Task: estimate the HSE06 on r2SCAN geometries result for an O atom (bonded to 1 In and 3 Zn; 3.40 Å from the defect) at interstitial H (charge -1; as a hydroxyl; nearest metals Zn at 2.3 Å, Zn at 2.4 Å, Zn at 2.5 Å, In at 2.5 Å and Zn at 2.7 Å) in a-InGaZnO (In:Ga:Zn = 2:1:3) (remark: such values missed their lab check; a learned potential made the glass; it may ionize in a larger cell; metals trap two of the electrons, and in HSE06 such forms are almost never as stable as charge +1; includes a lasting rearrangement of the glass).
Answer: C_Q(¹⁷O) 3.62 MHz

Q: What does HSE06 on r2SCAN geometries give for an O atom (neighbours Ga at 1.89 Å (which has 4 O), In at 2.14 Å (5 O), In at 2.26 Å (5 O), Zn at 2.28 Å (4 O); 2.5 Å from the defect) at an O vacancy holding one H (charge +1; as H on metal; the missing O was bonded to 2 In, 1 Ga and 1 Zn; nearest metals In at 2.1 Å, Zn at 2.2 Å, In at 2.2 Å, Ga at 2.4 Å and In at 3.6 Å) in a-InGaZnO (In:Ga:Zn = 10:1:1) (remark: such values missed their lab check; a learned potential made the glass)?
A: The C_Q(¹⁷O) is -3.22 MHz and the EFG asymmetry parameter η is 0.57.

Task: estimate the HSE06 on r2SCAN geometries result for an O atom (bonded to 1 In and 2 Ga; 2.64 Å from the defect) at an O vacancy holding one H (charge -1; as H on metal; the missing O was bonded to 3 In and 1 Ga; nearest metals In at 2.0 Å, Ga at 2.1 Å, In at 2.2 Å, In at 2.4 Å and Ga at 3.2 Å) in amorphous In-Ga oxide (In:Ga = 1:1) (remark: such values missed their lab check; a learned potential made the glass; it may ionize in a larger cell; metals trap two of the electrons, and in HSE06 such forms are almost never as stable as charge +1).
Answer: C_Q(¹⁷O) 5.57 MHz

Q: What does HSE06 on r2SCAN geometries give for an O atom (bonded to 3 In and 1 Zn; 3.27 Å from the defect) at an O vacancy (charge +2; the missing O was bonded to 3 In and 1 Zn; nearest metals Zn at 1.9 Å, In at 2.3 Å, In at 2.4 Å, In at 2.6 Å and In at 3.4 Å) in amorphous In-Ga-Zn oxide (In:Ga:Zn = 3:1:2) (remark: such values missed their lab check; a learned potential made the glass; includes a lasting rearrangement of the glass)?
A: The C_Q(¹⁷O) is 0.71 MHz.